Crystal, Symmetry, System, Method, Remark, Result
ScHf4Rh5(101) surface, P4/mmm, 6.3-Å-thick slab, PBEsol, -, N(E) within ~0.2 eV of EF 0.848 states/eV per atom
PtGaSi, -, "thin film exposing the (101) face, ≈10-Å-thick layer with the outermost Ga substituted by Sn, indices in the ordered crystal's lattice basis", r²SCAN, doubtful, N(E) within ~0.2 eV of EF 0.247 states/eV per atom
CaPtZn3(110) surface, Cmcm, 20.5-Å-thick slab, r²SCAN+SOC, -, N(E) within ~0.2 eV of EF 0.377 states/eV per atom
B19 VPt(001) surface, -, 19.0-Å-thick slab, BEEF-vdW, -, N(E) within ~0.2 eV of EF 1.143 states/eV per atom
Mg4LaIr2, P42/mnm, "(100) surface, 8.4 Å film", HSE06, -, N(E) within ~0.2 eV of EF 0.227 states/eV per atom
MgVGe(100) surface, P4/nmm, 7.6-Å-thick slab, r²SCAN, -, N(E) within ~0.2 eV of EF 0.481 states/eV per atom
Fe3As(0001) surface, P63/mmc, 6.3-Å-thick slab, PBEsol, -, N(E) within ~0.2 eV of EF 0.897 states/eV per atom; near-EF spin polarization -27.50 %; max. atomic spin moment ms 2.333 μB
TaWMo2C4(11-20) surface, P3m1, 4.4-Å-thick slab, LDA, -, N(E) within ~0.2 eV of EF 0.678 states/eV per atom
Cu7Al3(100) surface, C2/m, 19.2-Å-thick slab, TASK, -, N(E) within ~0.2 eV of EF 0.264 states/eV per atom
Rh5Zn, -, "thin film exposing the (101) face, slab thickness ca. 10 Å, Miller indices {331} in the underlying cubic lattice, Pt substitution at the outermost Rh positions", r²SCAN, -, N(E) within ~0.2 eV of EF 1.192 states/eV per atom
VWPd4(101) surface, P4/mmm, 10.6-Å-thick slab, LDA, -, N(E) within ~0.2 eV of EF 0.977 states/eV per atom; near-EF spin polarization 0.70 %; max. atomic spin moment ms 0.760 μB
Sm2CN2O2, P-3m1, -, PBEsol, -, N(E) within ~0.2 eV of EF 1.852 states/eV per atom; near-EF spin polarization 100 %; max. atomic spin moment ms 4.952 μB
Sc2Ti2Ge2N, I4/mmm, "(100) surface, 4.0 Å film", HSE06, -, N(E) within ~0.2 eV of EF 0.593 states/eV per atom
CrP2(100) surface, C2/m, 14.1-Å-thick slab, HSE06, -, N(E) within ~0.2 eV of EF 0.190 states/eV per atom
UAu2(10-10) surface, P6/mmm, 8.3-Å-thick slab, r²SCAN, not the ground state, N(E) within ~0.2 eV of EF 0.944 states/eV per atom; near-EF spin polarization 56.16 %; max. atomic spin moment ms 3.096 μB
LaY5Al4, P4/mmm, -, optB88-vdW, -, N(E) within ~0.2 eV of EF 0.646 states/eV per atom